Simulation summary

tetragonal K2TaNbO6 (P4/mmm, No. 123), point defect O_i (q = 0), 30 atoms/cell by PBEsol => maximum host-atom displacement 0.314 Å
rhombohedral Si2CGe (R3m, No. 160), point defect Li_i (q = 0), 32 atoms/cell by LDA => maximum host-atom displacement 0.096 Å